Task: estimate the r²SCAN+D3(BJ) result for C₅H₄N₂Se₂ (P2₁/m).
Answer: E_f 0.10 eV/atom

Q: What does LAK give for SnGe₂SiSe₈ (P4̄) (remark: doubtful: it includes the strain energy of another functional's geometry)?
A: The E_f is -0.35 eV/atom.

Task: estimate the LDA result for a sheet of HfSn2S6 (remark: doubtful: it includes the strain energy of another functional's geometry).
Answer: E_f -0.82 eV/atom

In the lab, SrMoO4 (I41/a) shows a formation enthalpy of -370 kcal/mol (298 K).
Task: estimate the r2SCAN result for SrMoO4 (I41/amd).
Answer: E_f -2.77 eV/atom